crystal; space group; system; functional; remark; result
trigonal BrClLi2; P3m1; -; revPBE+D3(BJ); -; "lowest optical phonon at the zone centre (negative if imaginary) 55.33 cm⁻¹; mean electronic relative permittivity 2.653"
trigonal Ga3InTe4; P3m1; +0.8% biaxial strain in the (0001) plane; PBE+D3(BJ); doubtful: the gap is so narrow that the bands may be crossed or inverted; calculated smallest direct gap 0.102 eV
orthorhombic BFe; Pnma; +2% biaxial strain in the (010) plane, other dimensions held; PBEsol; doubtful; energy relative to the unstrained cell 12.59 meV/atom
rhombohedral MoSeTe; R3m; +4.5% shear strain between [1-100] and [11-20]; PBE+D3(BJ); -; lowest optical phonon at the zone centre (negative if imaginary) 138.1 cm⁻¹
orthorhombic NbO6ScSr2; Amm2; +1.5% biaxial strain in the (010) plane; PBEsol; -; electron effective mass 1.71 electron masses
cubic AlGa3P4; P-43m; +3% biaxial strain in the (001) plane; GFN1-xTB (tight binding); -; "energy relative to the unstrained cell 12.22 meV/atom; mean in-plane stress, positive in tension 2.853 GPa"
hexagonal InNi2; P63/mmc; at 2 GPa; PBE; doubtful: the average over energy may be far from the value at the Fermi level itself, and can even change the other way; density of states within about 0.2 eV of the Fermi level 0.648 states/eV per atom
trigonal BGaPSb; P3m1; -; PET-MAD-S 1.6 (machine-learned potential); -; "shear modulus (Hill average) 60.18 GPa; Young's modulus (Hill average) 147.2 GPa; elastic constant C11 181.9 GPa; elastic constant C12 51.80 GPa; elastic constant C13 26.31 GPa; elastic constant C33 225.8 GPa"
FeCoNi2; Pmma; on the lattice of FePtNi2; PBE; -; magnetic moment 1.44 μB per atom
AgInSn2; P-6m2; -1% uniaxial strain along [11-20]; LDA; doubtful; "density of states within about 0.2 eV of the Fermi level 0.419 states/eV per atom; energy relative to the unstrained cell 0.118 meV/atom"
rhombohedral C5Si4V; R3m; -; PET-OMat-S (machine-learned potential); -; "elastic constant C44 85.87 GPa; Poisson's ratio (Hill average) 0.241; longitudinal speed of sound in a polycrystal 10.37 km/s; transverse speed of sound in a polycrystal 6.058 km/s; elastic Debye temperature 907.1 K"
Ge2As2Te5; P-3m1; -; HSE03; doubtful: the k-points may have missed a band edge, or a crossing of bands; calculated band gap 0.47 eV